crystal & system & functional & remark & nickel 2p3/2 electron binding energy below the Fermi level after calibration against a single experimental peak [eV] & Ni 2p3/2 BE shift from the substrate signal [eV] \\
\hline
bare NiAl(110) & surface Ni atom (bonded to H, 6 Al and 4 Ni, and to Si of the adsorbate; 0.1 Å above the adsorbate-free surface's top heavy atom; one of 2 alike) beside intact adsorbed SiH2Cl2, coverage 1.08 per nm² & PBEsol ΔSCF on r²SCAN+rVV10 geometries & its lab check passed, but had no case like this; partly dissociated, with a bond stretched by over 18% & 853.38 & 0.50 \\